{"compound": "YZrCl₂", "system": "two-dimensional structure", "method": "GGA-PBE", "remark": "doubtful", "work function [eV]": 4.89}
{"compound": "ordered TiS₀.₅Se₁.₅", "system": "two-dimensional structure", "method": "PBE+D3(BJ)", "work function [eV]": 5.41}